Computed values

r2SCAN on r2SCAN+rVV10 geometries predicts that a surface Mg atom (bonded to 5 O, and to N of the adsorbate; 0.1 Å above the adsorbate-free surface's top heavy atom; one of 2 alike) beside intact adsorbed SiMe2(NMe2)2 on bare MgO (100) substrate (at a coverage of 0.71/nm²) has a Bader charge of Mg (ground state) of 1.68 e and a Bader charge of Mg (with the core hole, counting its charge) of 2.26 e.
r2SCAN predicts that Sc on Si's site at the C core of the 90° Shockley partial in SiC in F-43m (Burgers vector 1/6⟨112⟩, line along ⟨110⟩, glide plane (111), core structure: glide set, with the double-period reconstruction, one defect per 12.3 Å of line) has a distance from Sc to its nearest atom (in the bulk, charge -1) of 2.10 Å and a Löwdin charge of Sc (in the bulk, charge -1) of 1.04 e.
HSE06 on r2SCAN geometries gives an O atom (bonded to 1 Ga and 2 Zn; 3.32 Å from the defect) at an O vacancy holding two H (charge 0; as two H on metals; the missing O was bonded to 2 In and 1 Ga; nearest metals Ga at 2.0 Å, In at 2.0 Å, In at 2.2 Å, Ga at 3.2 Å and Ga at 3.4 Å) in amorphous In-Ga-Zn-O (In:Ga:Zn = 3:2:1) (remark: such values missed their lab check; a learned potential made the glass) a quadrupole coupling C_Q of ¹⁷O of 5.49 MHz.
HSE06 (partly with r2SCAN force constants) + T-matrix and Boltzmann transport predicts that hydrogen at the oxygen position (H_O) in α-Al2O3 in R-3c (charge state -2, 1 unpaired electron, off-center H, resembling a vacancy-interstitial pair, phonon-carrier scattering neglected, defect concentration 1×10²⁰ cm⁻³) (remark: the same calculation in r2SCAN missed its lab check on dopants that give free carriers; the defect's scattering is probably a little low; leaves out scattering by the defect's spin or reorientation) has a lattice thermal conductivity at 300 K (perpendicular to c) of 24.5 W/(m K) and a lattice thermal conductivity at 300 K (along c) of 24.6 W/(m K).